Calculated properties

* Pt2MnSi [#63]: r2SCAN meta-GGA 11 component of the elastic stiffness tensor in Voigt notation 201 GPa, 12 component of the elastic stiffness tensor in Voigt notation 156 GPa, 13 component of the elastic stiffness tensor in Voigt notation 153 GPa, 22 component of the elastic stiffness tensor in Voigt notation 250 GPa, 23 component of the elastic stiffness tensor in Voigt notation 131 GPa, 33 component of the elastic stiffness tensor in Voigt notation 377 GPa
* FeRhTeO6 [P42nm]: r2SCAN+U 11 component of the elastic stiffness tensor in Voigt notation 262 GPa, 12 component of the elastic stiffness tensor in Voigt notation 199 GPa, 13 component of the elastic stiffness tensor in Voigt notation 155 GPa, 33 component of the elastic stiffness tensor in Voigt notation 449 GPa, 44 component of the elastic stiffness tensor in Voigt notation 99.7 GPa, 66 component of the elastic stiffness tensor in Voigt notation 202 GPa
* AsP3 [#6]: r2SCAN+rVV10 11 component of the elastic stiffness tensor in Voigt notation 53.8 GPa, 12 component of the elastic stiffness tensor in Voigt notation 41.4 GPa, 13 component of the elastic stiffness tensor in Voigt notation 1.8 GPa, 22 component of the elastic stiffness tensor in Voigt notation 187 GPa, 23 component of the elastic stiffness tensor in Voigt notation 2.6 GPa, 33 component of the elastic stiffness tensor in Voigt notation 45.1 GPa
* scheelite DyVO4: r2SCAN meta-GGA 11 component of the elastic stiffness tensor in Voigt notation 266 GPa, 12 component of the elastic stiffness tensor in Voigt notation 133 GPa, 13 component of the elastic stiffness tensor in Voigt notation 108 GPa, 33 component of the elastic stiffness tensor in Voigt notation 232 GPa, 44 component of the elastic stiffness tensor in Voigt notation 63.4 GPa, 66 component of the elastic stiffness tensor in Voigt notation 79.2 GPa
* CuGa5Te8 [P-42m]: r2SCAN+rVV10 11 component of the elastic stiffness tensor in Voigt notation 58.7 GPa, 12 component of the elastic stiffness tensor in Voigt notation 32.4 GPa, 13 component of the elastic stiffness tensor in Voigt notation 27.6 GPa, 33 component of the elastic stiffness tensor in Voigt notation 58.6 GPa, 44 component of the elastic stiffness tensor in Voigt notation 29.2 GPa, 66 component of the elastic stiffness tensor in Voigt notation 34.7 GPa
* Ir5CuAl4 [#123]: r2SCAN meta-GGA 11 component of the elastic stiffness tensor in Voigt notation 410 GPa, 12 component of the elastic stiffness tensor in Voigt notation 172 GPa, 13 component of the elastic stiffness tensor in Voigt notation 175 GPa, 33 component of the elastic stiffness tensor in Voigt notation 395 GPa, 44 component of the elastic stiffness tensor in Voigt notation 145 GPa, 66 component of the elastic stiffness tensor in Voigt notation 147 GPa
* C12H33F12N6NaO12Si2 [P-1]: r2SCAN+rVV10 11 component of the elastic stiffness tensor in Voigt notation 49.9 GPa, 12 component of the elastic stiffness tensor in Voigt notation 28.2 GPa, 13 component of the elastic stiffness tensor in Voigt notation 17.1 GPa, 22 component of the elastic stiffness tensor in Voigt notation 57.5 GPa, 23 component of the elastic stiffness tensor in Voigt notation 25.3 GPa, 33 component of the elastic stiffness tensor in Voigt notation 39.6 GPa
* Hg2ZnS3 [Cmc21]: r2SCAN meta-GGA 11 component of the elastic stiffness tensor in Voigt notation 92.8 GPa, 12 component of the elastic stiffness tensor in Voigt notation 53.9 GPa, 13 component of the elastic stiffness tensor in Voigt notation 43.5 GPa, 22 component of the elastic stiffness tensor in Voigt notation 94.1 GPa, 23 component of the elastic stiffness tensor in Voigt notation 44.6 GPa, 33 component of the elastic stiffness tensor in Voigt notation 108 GPa
* Sr3ZnGe2O8 [P-3m1]: r2SCAN meta-GGA 11 component of the elastic stiffness tensor in Voigt notation 157 GPa, 12 component of the elastic stiffness tensor in Voigt notation 80.9 GPa, 13 component of the elastic stiffness tensor in Voigt notation 48.2 GPa, 33 component of the elastic stiffness tensor in Voigt notation 263 GPa, 44 component of the elastic stiffness tensor in Voigt notation 30.4 GPa, 14 component of the elastic stiffness tensor in Voigt notation 0.5 GPa
* Ba2ScTaS6 [#14]: r2SCAN meta-GGA 46 component of the elastic stiffness tensor in Voigt notation -1.3 GPa
* Ba2La3S6 [#12]: r2SCAN+rVV10 44 component of the elastic stiffness tensor in Voigt notation 33.9 GPa, 55 component of the elastic stiffness tensor in Voigt notation 34.2 GPa, 66 component of the elastic stiffness tensor in Voigt notation 28.5 GPa, 15 component of the elastic stiffness tensor in Voigt notation -12.6 GPa, 25 component of the elastic stiffness tensor in Voigt notation 13.3 GPa, 35 component of the elastic stiffness tensor in Voigt notation 0.3 GPa
* Ca3In2Sn4 [#12]: r2SCAN meta-GGA 11 component of the elastic stiffness tensor in Voigt notation 52.3 GPa, 12 component of the elastic stiffness tensor in Voigt notation 42.6 GPa, 13 component of the elastic stiffness tensor in Voigt notation 24.2 GPa, 22 component of the elastic stiffness tensor in Voigt notation 83.7 GPa, 23 component of the elastic stiffness tensor in Voigt notation 20.4 GPa, 33 component of the elastic stiffness tensor in Voigt notation 69.1 GPa
* YZn4Ga2 [Cmmm]: r2SCAN meta-GGA 11 component of the elastic stiffness tensor in Voigt notation 147 GPa, 12 component of the elastic stiffness tensor in Voigt notation 61.0 GPa, 13 component of the elastic stiffness tensor in Voigt notation 51.9 GPa, 22 component of the elastic stiffness tensor in Voigt notation 136 GPa, 23 component of the elastic stiffness tensor in Voigt notation 61.0 GPa, 33 component of the elastic stiffness tensor in Voigt notation 144 GPa
* ZrTiPd [#107]: r2SCAN meta-GGA 11 component of the elastic stiffness tensor in Voigt notation 211 GPa, 12 component of the elastic stiffness tensor in Voigt notation 83.0 GPa, 13 component of the elastic stiffness tensor in Voigt notation 127 GPa, 33 component of the elastic stiffness tensor in Voigt notation 145 GPa, 44 component of the elastic stiffness tensor in Voigt notation 67.8 GPa, 66 component of the elastic stiffness tensor in Voigt notation 47.4 GPa
* Ba4In6O13 [#45]: r2SCAN meta-GGA 11 component of the elastic stiffness tensor in Voigt notation 190 GPa, 12 component of the elastic stiffness tensor in Voigt notation 90.1 GPa, 13 component of the elastic stiffness tensor in Voigt notation 63.6 GPa, 22 component of the elastic stiffness tensor in Voigt notation 166 GPa, 23 component of the elastic stiffness tensor in Voigt notation 83.5 GPa, 33 component of the elastic stiffness tensor in Voigt notation 195 GPa
* MgFe3(PO4)3 [#1]: r2SCAN+U 24 component of the elastic stiffness tensor in Voigt notation -9.1 GPa, 25 component of the elastic stiffness tensor in Voigt notation 10.6 GPa, 26 component of the elastic stiffness tensor in Voigt notation 4.0 GPa, 34 component of the elastic stiffness tensor in Voigt notation -13.8 GPa, 35 component of the elastic stiffness tensor in Voigt notation 8.3 GPa, 36 component of the elastic stiffness tensor in Voigt notation 3.3 GPa